HSE run on samarium aluminate perovskite finished: mass density = 7.18 g/cm3, formation energy with respect to competing phases = -21 meV/atom; vs lab value: density = 7.18 g/cm³ (perovskite)
r²SCAN run on hexagonal CaLaZn10 (P6/mmm, hexagonal) finished: mass density = 6.59 g/cm3, formation energy with respect to competing phases = 8 meV/atom, energy of cohesion = 2.03 eV atom⁻¹, density of states at the Fermi energy = 0.36 per eV per atom
r²SCAN+U run on monoclinic Zn3In2Te6 (C2, monoclinic) finished: mass density = 5.57 g/cm3, formation energy with respect to competing phases = 9 meV/atom
r²SCAN+U run on monoclinic CdNiP2O7 (C2, monoclinic) finished: mass density = 4.60 g/cm3, formation energy with respect to competing phases = 7 meV/atom
r²SCAN run on orthorhombic NbNiAs (Pnma, orthorhombic) finished: mass density = 8.87 g/cm3, formation energy with respect to competing phases = -17 meV/atom, energy of cohesion = 5.24 eV atom⁻¹, density of states at the Fermi energy = 0.15 per eV per atom
r²SCAN+U run on orthorhombic Mg2VO3 (Immm, orthorhombic) finished: mass density = 4.27 g/cm3, formation energy with respect to competing phases = 5 meV/atom
r²SCAN run on orthorhombic CeCoGe2 (Cmcm, orthorhombic) finished: mass density = 7.72 g/cm3, formation energy with respect to competing phases = -18 meV/atom, energy of cohesion = 4.75 eV atom⁻¹, density of states at the Fermi energy = 0.83 per eV per atom
r²SCAN run on rhombohedral strontium cyanate (R3c, rhombohedral) finished: mass density = 3.32 g/cm3, formation energy with respect to competing phases = -4 meV/atom, energy of cohesion = 5.98 eV atom⁻¹
r²SCAN run on trigonal BaInGeH (P3m1, trigonal) finished: mass density = 5.65 g/cm3, formation energy with respect to competing phases = -31 meV/atom, energy of cohesion = 3.24 eV atom⁻¹
r²SCAN run on triclinic Ga2Ti2O7 (P-1, triclinic) finished: mass density = 5.16 g/cm3, formation energy with respect to competing phases = 23 meV/atom, energy of cohesion = 5.92 eV atom⁻¹
r²SCAN run on orthorhombic BaMg5Au2 (Immm, orthorhombic) finished: mass density = 5.46 g/cm3, formation energy with respect to competing phases = 3 meV/atom, energy of cohesion = 2.64 eV atom⁻¹, density of states at the Fermi energy = 0.57 per eV per atom
r²SCAN run on LaCrOTe2 (Pnma) finished: mass density = 6.63 g/cm3, formation energy with respect to competing phases = 19 meV/atom, energy of cohesion = 4.82 eV atom⁻¹
r²SCAN run on hexagonal SnTa3S6 (P63/mcm, hexagonal) finished: mass density = 6.69 g/cm3, formation energy with respect to competing phases = -34 meV/atom, energy of cohesion = 5.62 eV atom⁻¹, density of states at the Fermi energy = 0.25 per eV per atom
r²SCAN run on Ba2MgGe2O7 (P-421m) finished: mass density = 4.72 g/cm3, formation energy with respect to competing phases = -17 meV/atom, energy of cohesion = 5.39 eV atom⁻¹
vdW-DF-cx run on monoclinic Fe5B2 (C2/c, monoclinic) finished: mass density = 7.63 g/cm3, formation energy with respect to competing phases = 49 meV/atom, density of states at the Fermi energy = 0.68 per eV per atom
r²SCAN run on Cd2SnSiP4 (I-4) finished: mass density = 4.41 g/cm3, formation energy with respect to competing phases = 4 meV/atom
r²SCAN run on BaZnOS (Cmcm) finished: mass density = 5.33 g/cm3, formation energy with respect to competing phases = -22 meV/atom, energy of cohesion = 4.38 eV atom⁻¹
r²SCAN+rVV10 run on monoclinic CuZnAlTe3 (Cm, monoclinic) finished: mass density = 5.44 g/cm3, formation energy with respect to competing phases = 10 meV/atom, energy of cohesion = 3.28 eV atom⁻¹
r²SCAN+rVV10 run on triclinic In3AsSe6 (P-1, triclinic) finished: mass density = 5.44 g/cm3, formation energy with respect to competing phases = 35 meV/atom, energy of cohesion = 3.23 eV atom⁻¹
r²SCAN run on LiNbO3-type magnesium titanate (R3c, rhombohedral) finished: mass density = 3.93 g/cm3, formation energy with respect to competing phases = 21 meV/atom, energy of cohesion = 6.20 eV atom⁻¹; vs lab value: MgTiO3 (R-3): density = 3.91 g/cm³ (298 K)
r²SCAN run on tetragonal Fe6Al2C (P4/mmm, tetragonal) finished: mass density = 6.42 g/cm3, formation energy with respect to competing phases = 87 meV/atom, energy of cohesion = 4.84 eV atom⁻¹, density of states at the Fermi energy = 0.43 per eV per atom
r²SCAN run on tetragonal strontium digermanide (I41/amd, tetragonal) finished: mass density = 5.07 g/cm3, formation energy with respect to competing phases = 39 meV/atom, energy of cohesion = 3.72 eV atom⁻¹, density of states at the Fermi energy = 0.36 per eV per atom
r²SCAN+rVV10 run on SrBiMn2O6 (I4mm) finished: mass density = 7.27 g/cm3, formation energy with respect to competing phases = 11 meV/atom, energy of cohesion = 5.08 eV atom⁻¹, density of states at the Fermi energy = 0.10 per eV per atom
r²SCAN run on Sc4GaS3 (Cmmm) finished: mass density = 3.87 g/cm3, formation energy with respect to competing phases = 43 meV/atom, energy of cohesion = 5.21 eV atom⁻¹, density of states at the Fermi energy = 0.40 per eV per atom
r²SCAN run on K2Cu2ThS4 (C2/m) finished: mass density = 4.50 g/cm3, formation energy with respect to competing phases = 1 meV/atom, energy of cohesion = 4.45 eV atom⁻¹
r²SCAN run on monoclinic Sc5Ru (C2/m, monoclinic) finished: mass density = 4.06 g/cm3, formation energy with respect to competing phases = 33 meV/atom, energy of cohesion = 4.63 eV atom⁻¹, density of states at the Fermi energy = 0.77 per eV per atom
r²SCAN run on La4ZrON4 (R-3m), no spin finished: mass density = 7.18 g/cm3, energy of cohesion = 6.26 eV atom⁻¹, density of states at the Fermi energy = 0.269 per eV per atom
r²SCAN+rVV10 run on tetragonal Cs2Ag2TiS4 (P42/mcm, tetragonal) finished: mass density = 4.46 g/cm3, formation energy with respect to competing phases = -53 meV/atom, energy of cohesion = 3.99 eV atom⁻¹
r²SCAN run on orthorhombic hafnium oxide phosphate (Cmce, orthorhombic) finished: mass density = 5.50 g/cm3, formation energy with respect to competing phases = 5 meV/atom, energy of cohesion = 6.58 eV atom⁻¹
r²SCAN+rVV10 run on NaAlP2S6 (Fdd2) finished: mass density = 2.22 g/cm3, formation energy with respect to competing phases = -27 meV/atom, energy of cohesion = 3.82 eV atom⁻¹
r²SCAN run on orthorhombic ScMg8 (Cmcm, orthorhombic) finished: mass density = 1.95 g/cm3, formation energy with respect to competing phases = 6 meV/atom, energy of cohesion = 1.98 eV atom⁻¹, density of states at the Fermi energy = 0.56 per eV per atom
r²SCAN run on orthorhombic BaY2S4 (Pnma, orthorhombic) finished: mass density = 4.07 g/cm3, formation energy with respect to competing phases = -74 meV/atom, energy of cohesion = 5.64 eV atom⁻¹; vs lab value: density = 4.1 g/cm³ (CaFe2O4 type, pycnometry)